| formula | symmetry | functional | remark | energy of mixing from As2S2Te and As2S2Se in the I41md structure [meV/atom] |
|---|---|---|---|---|
| As4S4TeSe | Imm2 | r²SCAN+D3(BJ) | doubtful: the cell and its end members may not have kept one structure | 2.361 |